At the DFT (PBE) level, a (100) thin film of Ge1 N4 Si1 Sn1 (approximately 14 Å thick, indexed in the unit cell of the ordered structure) shows a CBM depth below vacuum of 4.7 eV.
At the EAM (force field) level, orthorhombic Al1 Co2 Cu2 in Imm2 (remark: doubtful: it relaxed to a cell whose proportions differ from the given one's by over 8%) shows a frequency of the lowest Γ-point optical mode (negative values denote imaginary frequencies) of 80.01 cm⁻¹.
At the LDA+U level, orthorhombic Al1 Cl2 Mn1 O2 in Pmm2 shows a total magnetic moment per atom of 0.7 μB per atom.
At the rev-vdW-DF2 level, rhombohedral In2 S1 Se1 in R3m shows a calculated E_gap of 0.5 eV.
According to DFT (PBE), a neutral Te vacancy defect in zinc-blende CdTe (calculated in a cell of 32 atoms) has a mean outward NN displacement Δr around the defect of -0.090 Å and a max. displacement of host atoms of 0.916 Å.
At the DFT (r2SCAN) level, orthorhombic Cs1 O2 Rb1 in Imm2 shows an atomic volume of 24 A^3/atom.
According to DFT (PBE), tetragonal Ga2 Pt2 Y1(100) surface in I4/mmm (8.3-Å-thick slab) has a mean nearest-neighbor separation of 2.595 Å, a film thickness (nucleus to nucleus) of 6.942 Å and a minimum interatomic distance of 2.471 Å.
At the DFT (PBEsol) level, a neutral P vacancy defect in rhombohedral B2 N1 P1 in R3m (vs. pure elements, 52 atoms/cell) shows an E_f of 2.0 eV.
According to DFT-LDA, a 2D sheet of rhombohedral Sb2 Te3 in R-3m (1-layer-thick film) (remark: doubtful: it includes the strain energy of another functional's geometry) has a ΔH_f of 0.0 eV atom⁻¹.
According to DFT (PBEsol), half-Heusler DyNiSb(110) surface (4.4-Å-thick slab) has a density of states within about 0.2 eV of the Fermi energy of 2.515 states/eV per atom, an electron spin polarization in an energy window around E_F of -82.77 % and a largest atomic spin magnetic moment of 4.590 μB.
According to EAM (force field), orthorhombic Mo2 W5 in Fmmm has an atomic volume of 16 A^3/atom.
At the HSE06@PBE level, the (11-20) surface of PbSnSeTe in R3m (8.8 Å film) shows a calculated E_gap of 1.2 eV.
At the r2SCAN+D3(BJ)-ATM level, an Al dopant on a Zn site (site 1 of 2) in rhombohedral Mg1 Te2 Zn1 in R3m (sublattice concentration 1/8) (remark: doubtful: it includes the strain energy of another functional's geometry) shows a substitutional energy of 1.4 eV.
At the DFT (PBEsol) level, monoclinic Ge1 Hf2 N8 Si3 in Cm (remark: doubtful: the cell and its end members may not have kept one structure) shows a mixing energy relative to Ge3Si3N8 and Hf3Si3N8 in the Imm2 structure of 73.55 meV/atom.
At the DFT (r2SCAN) level, an O dopant on a N site (site 5 of 5) in monoclinic C1 N5 Ta4 W2 in Pm (sublattice concentration 1/10) shows an a-axis length of 5.268 Å, a cell length b of 2.916 Å, a unit-cell edge length c of 8.891 Å, an average bond length at the dopant site (5 nearest neighbors) of 2.207 Å and a relative change in mean atomic volume of 0.392 %.
At the Stillinger-Weber (force field) level, trigonal Cd1 Hg1 Se2(11-20) surface in P3m1 (8.8-Å-thick slab) shows a surface energy σ of 0.7 J/m².
At the DFT (r2SCAN) level, the (110) surface of TiWAgCu2 in I4mm (5.7 Å film) shows a mean nearest-neighbor separation of 2.608 Å, a film thickness (nucleus to nucleus) of 4.113 Å and a minimum interatomic distance of 2.515 Å.
According to rSCAN, monoclinic C3 Ge1 Si2 in Cm has a density of states within about 0.4 eV of the Fermi energy of 0.189 states/eV per atom.
At the DFT (PBE) level, monoclinic Ge2 Si1(100) surface in C2/m (d_slab = 18.0 Å, hydrogen termination) shows an E_vac − E_VBM of 4.4 eV.
At the SevenNet-0 (machine-learned potential) level, Ni2InSb in Pmn21 shows a VRH shear modulus G of 17.45 GPa, an E_Hill of 49.67 GPa, a ν_VRH of 0.423, a longitudinal sound speed in the polycrystalline material of 3.834 km s⁻¹, a polycrystalline shear wave velocity of 1.403 km s⁻¹ and a Debye temperature from elastic constants of 186.0 K.
At the DFT (r2SCAN) level, AlB2-type YB2(11-20) surface (8.2-Å-thick slab) shows a surface energy σ of 2.1 J/m².
According to DFT (PBEsol), a neutral As-on-P antisite (site 2 of 5) in monoclinic As1 Nb4 P5 Ta2 in Cm (calculated in a cell of 36 atoms) has a calculated energy separation between the highest filled and lowest empty states of 0.000 eV.
At the GLLB-SC level, tetragonal Cd1 S3 Zn2(100) surface in I-4m2 (3.9-Å-thick slab) shows a calculated E_gap of 4.2 eV.
According to MACE-MPA-0 (machine-learned potential), Ga3AlN2P2 in P3m1 has a VRH shear modulus G of 47.53 GPa, an E_Hill of 122.3 GPa, an elastic stiffness constant C11 of 144.7 GPa, an elastic stiffness constant C12 of 53.82 GPa, an elastic stiffness constant C13 of 69.12 GPa and an elastic stiffness constant C33 of 205.2 GPa.